First-principles data

When NbPd₂Al (space group P4/mmm) (under 4 GPa) is calculated with r2SCAN+SOC, the theoretical energy band gap is 0.00 eV.
When Os₃As₂ (space group P3̄m1) is calculated with rMS-RPBEl, the formation energy per atom is 0.50 eV atom⁻¹.
We ran r2SCAN on ZrIr₂Pd (space group P4/mmm) (fixed ZrIr₂Ni cell) and found that its resistivity ρ at 300 K is 8.4 uOhm cm.
When ZnHg₂S₃ (space group Cc) is calculated with PBEsol, the Debye temperature derived from elastic moduli is 207.0 K.
When LiCaYF₆ (space group P3) is calculated with HISS, the lowest zone-center optical phonon frequency (negative if imaginary) is 125.5 cm⁻¹.
When Sc₆CoNi₃Zn₂ (space group I4mm) is calculated with r2SCAN+rVV10, the V/N is 16.2 A^3/atom.
When Sc₃ZrCu₂ (space group P4/mmm) is calculated with vdW-DF3-opt2, the formation energy per atom is -0.21 eV atom⁻¹.
We ran EAM (force field) on Au₂Ag₅ (space group C2/m) and found that its lowest zone-center optical phonon frequency (negative if imaginary) is 71.09 cm⁻¹.